RPBE + dilute-defect thermodynamics gives a W-site vacancy in pentatungsten trisilicide (I4/mcm, #140) (site of multiplicity 16 and symmetry m..) (remark: the same calculation in r2SCAN missed its lab check on diffusion in compounds) an apparent defect formation energy at 300 °C, stoichiometric composition of 1.19 eV, an apparent activation energy of defect formation at 300 °C for a 0.2 at.% Si excess of 0.83 eV and an apparent activation energy of defect formation at 300 °C for a 0.2 at.% W excess of 1.32 eV. PBEsol ΔSCF on r²SCAN+rVV10 geometries gives an N atom (bonded to 2 C and Zr, and to Ti of the surface; N-C 1.46 to 1.47 Å, N-Zr 2.33 Å, N-surface Ti 2.26 Å; one of 2 alike) of intact adsorbed ZrCp(NMe2)3 on bare TiN (100) substrate (coverage 0.86 per nm²) (remark: its lab check passed, but had no case like this; the hole is probably overscreened in this small cell) a N 1s core-electron binding energy (CEBE) from EF on a scale anchored to one measured line of 399.06 eV and a ΔEB(N 1s) relative to the substrate line of 1.63 eV. r²SCAN+rVV10 gives the etch step HCl(g) → Cl (on 1 Hf) + H (on 1 O) (HCl splitting its H-Cl bond, starting over Hf and O) on clean (-111)-oriented slab of monoclinic HfO2 (1.31 nm² cell) (remark: not checked against measurements; no saddle was found) an activation barrier from the start of the path of 0.00 eV. rev-vdW-DF2 with HSE06 band edges gives C on Ba's site in rhombohedral BaTiO3 (R3m) (with the pure elements as reservoirs) (remark: not checked against measurements) a defect formation energy E^f for a mid-gap Fermi level of 6.40 eV and an equilibrium charge state for a mid-gap Fermi level of 2 e. DFT-PBEsol gives an O-for-Si substitution in osmium monosilicide (Pm-3m, #221) (remark: not checked against measurements) a defect formation energy relative to the lowest-energy O site at the Os-rich limit where a native defect becomes spontaneous of 0.00 eV, a defect formation energy relative to the lowest-energy O site at the Si-rich limit where a native defect becomes spontaneous of 4.07 eV and a formation energy relative to the most stable O site, at the midpoint of the chemical potential range of 1.77 eV. DD-PBE0 on HSE06 geometries predicts that a N-for-O substitution next to a Si-for-In substitution in bixbyite diindium trioxide (Ia-3, #206) (charge +1, spin 1/2, on the In site with 6 O at a mean 2.19 Å, about C1 symmetry, nucleus: In with 1 N at 2.12 Å and 4 O at 2.17 to 2.22 Å, 2.12 Å from the atom with the most spin) (remark: this charge is never the stable one) has a net spin within the atom's Voronoi cell of -0.005 electrons. RPBE//rev-vdW-DF2 predicts that the reaction Ta((CH3)3CNH2)N* → TaN* + (CH3)3CNH2* on N-terminated ε-TaN(10-11) has an activation barrier relative to the adsorbed reactant of 1.66 eV. optB88-vdW//r²SCAN+rVV10 predicts that the reaction [C2H3O2]* + CoCp2 → C5H5* + [C2H3O2]Co(C5H5) (CoCp2 = bis(cyclopentadienyl)cobalt) at a full inhibitor layer of acetic acid (bound by AcOH + OH* → C2H3O2* + H2O; 3.4 per nm²), less one molecule per cell, on amorphous SiO2 with 4.1 OH/nm² (1.45 nm² cell) (remark: not checked against measurements; a higher saddle may lie on the way; from a constrained structure, not a true saddle; one patch of a glass that a learned potential made; the slab has a lower form) has a TS energy relative to separated reactants of 1.18 eV and an Ea from the adsorbed state of 2.02 eV. ωB97M-V/SMD//B3LYP-D4 gives the aqueous cleavage of the Sn-O bond of Sn(OH)3-OSn(OH)3 (a cluster model of SnO2) by H3PO4 (3 further explicit waters, etchant at 1 mol/L, a path on which the metal first binds the new group) (remark: this method missed its lab check; includes the metal's uptake of water; the metal may hold too few waters; forms with a further bridge, which can be much lower, were left out) a Gibbs free energy of the reactant complex relative to the separated reactants at 25 °C of -42.0 kJ/mol, a Gibbs energy of activation for TS1 measured from the separated reactants (Sn-O formation and H transfer, 25 °C) of -28.3 kJ/mol, a free-energy difference at 25 °C (first intermediate, with the bond intact and a non-water entering group attached to the metal, minus separated reactants) of -46.1 kJ/mol, a second-intermediate free energy referenced to the free reactants (bond not yet broken, entering group other than water bonded to the metal, 25 °C) of -97.9 kJ/mol and a free energy of the product complex with respect to the isolated reactants at 25 °C of -48.8 kJ/mol. a collision-limit estimate on ωB97M-V//PBE0-D3(BJ) with Lindemann falloff predicts that the gas-phase reaction MoOBr → MoO + Br (remark: not checked against measurements) has a log10 of an upper bound on the rate constant in s⁻¹ at 300 °C, in 100 Pa of N2 of -26.0. r²SCAN+rVV10 gives La,Ta-codoped polar orthorhombic Hf0.5Zr0.5O2 (Pca2₁) with 6.25% La and 6.25% Ta on the cation sites (stress-free, one quasi-random Hf14Zr14La2Ta2O64 cell) a mean Z* of La of 4.34 e, a mean Z* of Hf of 5.26 e, a mean Z* of Zr of 5.35 e, a mean Z* of Ta of 6.24 e and a mean Z* of O of -2.65 e. PBEsol + Landauer transport predicts that the asymmetric 33.6° grain boundary (-2 -13 5)/(-3 -3 2) (Σ33) in CsCl-type RuAl (remark: the same calculation in r2SCAN missed its lab check on pure metals' clean boundaries; a form of nearly equal energy has another resistance) has a specific resistance (resistance × area) of 1.26 fΩ m², a ⟨R⟩ for electrons impinging from the (-2 -13 5) grain of 62.4 %, a ⟨R⟩ for electrons impinging from the (-3 -3 2) grain of 63.9 % and a Landauer conductance divided by cross-sectional area of 0.4997 ×10¹⁵ S/m². binary-encounter-Bethe (BEB) theory on Hartree-Fock orbitals with an ωB97M-V threshold predicts that gaseous NiO2 (name: nickel dioxide) (remark: not checked against measurements; Hartree-Fock's electronic state may differ from DFT's; a ground state's spin is unsure) has a peak electron-impact TICS of 5.31 Å² and an electron energy at which the ionization cross section peaks of 110 eV. DFT-r2SCAN predicts that an In atom (bonded to 5 O; 2.87 Å from the defect) at an O vacancy (charge 0; the missing O was bonded to 3 In; nearest metals In at 1.5 Å, In at 1.9 Å, In at 2.9 Å, In at 3.5 Å and In at 3.7 Å) in amorphous 4:1:1 indium-gallium-zinc oxide (remark: such values missed their lab check, which had only other elements; a learned potential made the glass; the structure isn't a minimum in HSE06) has a ¹¹⁵In NMR quadrupolar coupling parameter C_Q of 253 MHz and an EFG asymmetry parameter η of 0.38. DFT-r2SCAN gives a Ge vacancy near the interface of coherently strained Si0.5Ge0.5 on a Si(001) substrate (3.5 Å into the Si0.5Ge0.5 from interface 1, at a site bonded to 2 Ge + 2 Si) (remark: one site in one model; a nearby site is lower; a lower state of another sort isn't counted; the same calculation in HSE06 missed its lab check) a 0/-1 CTL relative to the Si0.5Ge0.5 VBM of 0.10 eV. r²SCAN+rVV10 gives Mo(C6H6)2 adsorbed on a full inhibitor layer of butanethiol (bound by BuSH → C4H9S* + ½ H2; 5.9 per nm²) on bare Mo(110) slab (1.54 nm² cell) a minimum Mo(molecule)–H(inhibitor) distance of 3.24 angstrom, a z(Mo, precursor) − z(top heavy atom, undisturbed layer) of 3.7 angstrom and a Bader charge of the adsorbate of 0.02 e. HSE06 ΔSCF on r²SCAN geometries gives a substitutional C dopant next to interstitial Cl in elemental silicon (charge -1, atom: Cl with 1 Si at 2.04 Å and 1 C at 2.49 Å, part of the defect) (remark: such values missed their lab check, which had only other elements; one k-point can split like atoms by about 0.3 eV) a ΔEB(Cl 2p) relative to Cl_i (q = +1) of -1.97 eV. scalar-relativistic r²SCAN predicts that a single gas-phase pair of neutral B and Cl atoms (lowest electronic state found) has a HOMO eigenvalue at an interatomic distance of 0.7 Å of -3.14 eV, a HOMO eigenvalue at an interatomic distance of 0.8 Å of -3.77 eV, a HOMO eigenvalue at an interatomic distance of 0.9 Å of -4.25 eV, a HOMO eigenvalue at an interatomic distance of 1 Å of -4.52 eV, a HOMO eigenvalue at an interatomic distance of 1.1 Å of -4.71 eV and a HOMO eigenvalue at an interatomic distance of 1.2 Å of -4.90 eV. transition-state theory on PBEsol with r²SCAN+rVV10's prefactor predicts that an isolated Ru adatom on Ru(0001) with 0.25 ML of Zr substituted into the surface layer (remark: not checked against measurements; the added element's arrangement is assumed) has a jump rate per path along the easiest diffusion direction at 25 °C of 2.2e-10 s⁻¹, a jump rate per path along the easiest diffusion direction at 100 °C of 6.4e-06 s⁻¹, a jump rate per path along the easiest diffusion direction at 250 °C of 0.80 s⁻¹ and a jump rate per path along the easiest diffusion direction at 400 °C of 530 s⁻¹. DD-PBE0 on r²SCAN geometries predicts that an interstitial Sr atom in organosilicate glass (SiCOH) with CH3:Si = 1:1 (Fermi level at mid-gap) (remark: not checked against measurements; the glass is a bond-switching model) has a most stable charge state of 2 e. DFT-r2SCAN gives a Zn atom (bonded to 5 O; 3.80 Å from the defect) at an O vacancy (charge 0; the missing O was bonded to 3 In and 1 Ga; nearest metals In at 2.0 Å, In at 2.1 Å, In at 2.3 Å, Ga at 2.6 Å and In at 3.5 Å) in amorphous 5:1:3 indium-gallium-zinc oxide (remark: such values missed their lab check; a learned potential made the glass; it may ionize in a larger cell) a ⁶⁷Zn quadrupole coupling C_Q (eQV_zz/h) of -8.1 MHz and an EFG asymmetry parameter η of 0.37. rev-vdW-DF2 predicts that Sb in place of one Co atom 2.1 Å below the Al/Co-terminated CoAl(110) surface (remark: this method missed its lab check on pure metals; metastable, as a structure with a displaced host atom lies over 1 eV lower) has an incorporation energy of Sb in place of Co (Sb supplied by gaseous SbH3 minus 3/2 H2, removed atom added to the ferromagnetic Co crystal) of 1.62 eV and a segregation energy relative to the equivalent site 4.1 Å below the surface (negative if this site is favored) of -1.47 eV. r²SCAN+rVV10 predicts that a shorted capacitor of polar (Pca21) Hf0.5Zr0.5O2 (001) on Ti-ended TiN(111) and under W(110) (8 cation planes thick, ordered alloy, rock-salt TiN and bcc W strained to fit the film, abrupt single-domain model, polarization counted from cubic fluorite, polarized toward the top interface) (remark: not checked against measurements) has an out-of-plane electric field in the film (negative when opposite to the polarization) of 4.3 MV/cm. DFT-r2SCAN predicts that interstitial H in amorphous Ga2O3 (charge 0, as a hydroxyl whose O is bonded to Ga at 1.89 Å, Ga at 2.05 Å, with the next O 2.96 Å from H) (remark: a learned potential made the glass) has an O-H bond length of 1.005 angstrom and a Bader atomic charge of H of 0.46 e.